B1 Ti1 (Pnma), (001) surface, film 9.1 angstroms in thickness by PBEsol => surface energy γ 3.41 J/m2
Ag7 Ca2 (Cmcm), (001) surface, film 21.4 angstroms in thickness by PET-OMat-S (machine-learned potential) => surface energy γ 0.69 J/m2
Cd1 Hg1 S1 Te1 (R3m), (112̄0) surface, film 4.4 angstroms in thickness by PBEsol => surface energy γ 0.17 J/m2
N2 Ta1 W1 (Imm2), (100) surface, film 4.4 angstroms in thickness by PBE => surface energy γ 2.57 J/m2
Al2 In1 (P3̄m1), (101̄0) surface, film 13.3 angstroms in thickness by PBE+D3(BJ) (remark: doubtful: it includes the strain energy of another functional's geometry) => surface energy γ 0.57 J/m2
hexagonal GeO₂, (0001) surface, film 7.7 angstroms in thickness by LDA (remark: doubtful: it includes the strain energy of another functional's geometry) => surface energy γ 0.79 J/m2
Hf (Fm-3m), (110) surface, 18.7 Å film by PBE (remark: doubtful: it includes the strain energy of another functional's geometry) => surface energy γ 1.89 J/m2
Ga1 In1 O3 (R3̄), (0001) surface, film 9.4 angstroms in thickness by PBE (remark: doubtful: it includes the strain energy of another functional's geometry) => surface energy γ 1.07 J/m2